Simulation summary

Task: estimate the PET-OMat-S (machine-learned potential) result for Pt5In [P-62m] (biaxially strained by +0.8% in the (0001) plane).
Answer: frequency of the lowest Γ-point optical mode (negative values denote imaginary frequencies) 63.23 cm^-1

Q: What does PBEsol give for ZrRhPdAu [Pmmm]?
A: The bulk modulus B0 is 206 GPa.

Task: estimate the PBEsol+DMFT result for NbVCo10 [C2/m].
Answer: largest lasting magnetic moment of any d shell in the paramagnetic regime 0.574 μ_B, largest unscreened (instantaneous) d-shell local moment 1.894 μ_B and mass enhancement factor 1.845

Q: What does r²SCAN give for LaRh2Zn3 [P6/mmm]?
A: The lattice parameter a is 5.437 Å, the c-axis length is 4.095 Å, the mass per unit volume is 8.567 g/cc, the average nearest-neighbor distance is 2.673 Å and the mean bond length at the Zn site for 8-fold coordination is 2.649 Å.